Computed values

The etch step (*Ge)2(*GeBr)GeBr + HF(g) → (*Ge)2(*GeBr)GeF + HBr(g) (HF replacing Br) on bromine-passivated Ge(100)-2×1 surface with one bromine atom on each dimer atom (supercell cross-section 1.28 nm²) was studied in transition-state theory on r2SCAN+rVV10 (remark: this method missed its lab check on barriers), where its log₁₀ of the barrier-crossing rate (s⁻¹ per free site) from the gas phase at 25 °C and 1 Torr equals -10.4, its log₁₀ of the barrier-crossing rate (s⁻¹ per free site) from the gas phase at 250 °C and 1 Torr equals -4.7, its log₁₀ of the barrier-crossing rate (s⁻¹ per free site) from the gas phase at 600 °C and 1 Torr equals -1.5, its log base 10 of the per-second reaction rate constant of the adsorbed species at 25 °C equals -5.4, its log base 10 of the per-second reaction rate constant of the adsorbed species at 250 °C equals 2.4 and its log base 10 of the per-second reaction rate constant of the adsorbed species at 600 °C equals 6.5.
Within DFT-HSE06, a (V_O + 2H) defect near the interface of SiO$_2$ with the GaN(1$\bar{1}$00) substrate (0.7 Å into the a-SiO$_2$ from interface 1) (remark: one site in one model; not checked against measurements) is found to have a total energy gain from adding 2 free H atoms, charge state +1 throughout of 4.80 eV, a total energy gain from adding 2 free H atoms, charge state 0 throughout of 4.12 eV and an E$_b$ relative to 2 isolated H atoms (E$_b$ > 0 if bound), E$_F$ at the conduction band minimum of GaN of 4.12 eV.